compound	symmetry	case	theory	remark	E_form [eV atom⁻¹]	experiment
Sn2GeCSi8	Cm	-	r²SCAN	-	0.35	-
AgCuClBr	P3m1	-	PET-MAD-S 1.6+D3(BJ) (machine-learned potential)	-	-0.51	-
AlTaO4	No. 12	-	revTPSS	doubtful: it includes the strain energy of another functional's geometry	-2.92	-
V2PAsS6	No. 8	2D form, 1 monolayer	PET-OMat-S (machine-learned potential)	doubtful: it includes the strain energy of another functional's geometry	-0.49	-
CrSbS3	No. 156	-	LDA	doubtful: it includes the strain energy of another functional's geometry	-0.32	-
Ge2Si	No. 15	-	GGA-PBEsol	-	0.01	-
cubic antiperovskite Rb3AuO	-	-	MACE-MPA-0 (machine-learned potential)	-	-0.74	-
HgTe	F-43m	-	GGA-PBE	doubtful: it includes the strain energy of another functional's geometry	-0.14	formation enthalpy -7.6 kcal/mol (298 K)